Simulation summary

Within r2SCAN+rVV10, the (010) surface of HgBe2Te3 in Cc is found to have an ionization energy of 5.29 eV.